Calculated properties

crystal & system & functional & remark & mean cation q$_{Bader}$ (cation layer 1 from the surface, two-face average) [e] & mean cation q$_{Bader}$ (cation layer 2 from the surface, two-face average) [e] & mean cation q$_{Bader}$ (cation layer 3 from the surface, two-face average) [e] & mean cation q$_{Bader}$ (cation layer 4 from the surface, two-face average) [e] \\
\hline
a free-standing (011) film of 8 cation layers cut from non-polar orthorhombic (Pbcn) ZrO2 & indexed on a 5.0 × 5.6 × 5.2 Å cell, with 2 H2O taken up on each face per 38 Å² cell & r2SCAN+rVV10 & not checked against measurements; the Pbcn crystal isn't quite a minimum; it may have no barrier to the lower form; only metastable & 2.68 & 2.69 & 2.67 & 2.69 \\